Computed values

Si dangling bond (backed by two Si and one Ge) with added OH near the interface of HfO2/SiO2 on Si0.75Ge0.25(001) strained to Si, 0.5 Å below interface 1 on the Si0.75Ge0.25 side, top SiO2/Si0.75Ge0.25(001) interface / HSE06 hybrid DFT (remark: one site in one model; the site was built around H, so may be tight; a lower structure may be missing; not checked against measurements) / binding energy (positive if bound) relative to a free OH radical (charge 0 before and after) 4.68 eV / binding energy (positive if bound) relative to a free OH radical (Fermi level at the VBM of Si0.75Ge0.25) 4.68 eV / binding energy (positive if bound) relative to a free OH radical (Fermi level at mid-gap of Si0.75Ge0.25) 4.68 eV / binding energy (positive if bound) relative to a free OH radical (Fermi level at the CBM of Si0.75Ge0.25) 4.33 eV